Simulation summary

PBE0-D3(BJ)//ωB97X-D3(BJ) predicts that the gas-phase dissociative electron attachment e⁻ + Ru(OAc) → Ru⁻ + OAc (remark: not checked against measurements; an atom's spin-orbit lowering may be too small) has a 0 K thermochemical threshold energy of 2.64 eV. ωB97M-V//ωB97X-D3(BJ) gives the gas-phase dissociative electron attachment e⁻ + SiH3(iPr-amd) → SiH3 + iPr-amd⁻ (iPr-amd: N,N'-diisopropylacetamidinato) (remark: not checked against measurements) a 0 K thermochemical threshold energy of 2.03 eV. ωB97M-V//ωB97X-D3(BJ) gives the gas-phase ion-pair formation e⁻ + CoCp(N2) → CoCp⁻ + N2⁺ + e⁻ (remark: not checked against measurements; a structure keeps a stray imaginary mode) a 0 K thermochemical threshold energy of 16.17 eV. r2SCAN-D4//ωB97X-D3(BJ) predicts that the gas-phase dissociative ionization e⁻ + AuCl(PH3) → Au(PH3)⁺ + Cl + 2 e⁻ (remark: not checked against measurements) has a 0 K thermochemical threshold energy of 11.19 eV. PBE0-D3(BJ)//ωB97X-D3(BJ) gives the gas-phase dissociative electron attachment e⁻ + SnH3(SMe) → SnH2(SMe)⁻ + H (remark: not checked against measurements) a 0 K thermochemical threshold energy of 0.78 eV. ωB97M-V//ωB97X-D3(BJ) gives fragmentation of a free B(AsH3) molecule into AsH3⁺ + B⁻ by inelastic electron scattering (remark: not checked against measurements) a 0 K thermochemical threshold energy of 9.58 eV. PBE0-D3(BJ)//ωB97X-D3(BJ) predicts that the gas-phase dissociative electron attachment e⁻ + SnMe(OH)2 → Sn(OH)2 + CH3⁻ (remark: not checked against measurements) has a 0 K thermochemical threshold energy of 0.90 eV. PBE0-D3(BJ)//ωB97X-D3(BJ) predicts that dissociative electron attachment to gas-phase AsOCl yielding AsO⁻ + Cl (remark: not checked against measurements) has a 0 K thermochemical threshold energy of 2.07 eV. PBE0-D3(BJ)//ωB97X-D3(BJ) gives the NbF4(OH2)⁺ + F + 2e⁻ channel in electron ionization of gaseous NbF5(OH2) (remark: not checked against measurements) a 0 K thermochemical threshold energy of 12.53 eV. B2GP-PLYP-D3(BJ)//ωB97X-D3(BJ) gives the gas-phase dissociative electron attachment e⁻ + 1-C6H12 → nPr + allyl⁻ (parent molecule: 1-hexene, allyl: allyl radical) (remark: not checked against measurements) a 0 K thermochemical threshold energy of 2.59 eV. r2SCAN-D4//ωB97X-D3(BJ) gives dissociative electron capture by PtS yielding Pt⁻ + S in the gas phase (remark: not checked against measurements; includes a large, rough spin-orbit shift) a 0 K thermochemical threshold energy of 2.42 eV. PBE0-D3(BJ)//ωB97X-D3(BJ) gives the gas-phase ion-pair formation e⁻ + n-C6H14 → nPr⁺ (rearranged) + nPr⁻ + e⁻ (parent molecule: hexane) (remark: not checked against measurements) a 0 K thermochemical threshold energy of 10.97 eV.